Calculated properties

Ca2BiNbO6 in Amm2, No. 38, La_Ca defect, 1 in 8 / r2SCAN+rVV10 / net spin moment of the cell: 1 μB / largest spin moment on one atom: 0.079 μB
willemite-II Si3N4, V_Si^0 defect, 28-atom cell, N-rich / DFT-PBEsol / formation energy: 8.08 eV
zinc-blende InAs in F-43m, No. 216, As_In^0 defect, 32-atom cell, As-rich / DFT-PBEsol / formation energy: 1.25 eV
W4Ge3Si5 in Pm, No. 6, V_Si^0 defect (site 5 of 5), 24-atom cell, from the pure elements / DFT-PBEsol / formation energy: 2.46 eV
Y2Sc3GaN6 in P3m1, No. 156, Sr_Y defect (site 2 of 2), 1 in 8 / DFT-PBEsol / lattice constant a: 3.253 Å / lattice constant c: 15.73 Å / mean distance from the doped site to its 6 nearest neighbours: 2.475 Å / change in volume per atom: 0.896 %
cerussite (PbCO3) in Pnma, (001) surface, 8.6 Å film / HSE06@PBE / calculated smallest direct gap: 4.995 eV [experiment: bulk PbCO3 (Pnma): band gap 4.4 eV]
MnFeNi in P3m1, No. 156, (11-20)-oriented surface, 6.1 Å film / DFT (LDA) (remark: doubtful: it includes the strain energy of another functional's geometry) / surface energy: 3.45 J/m²
wurtzite MgTe, (10-10)-oriented surface, 8.0 Å film / DFT (LDA) / ionization potential: 6.04 eV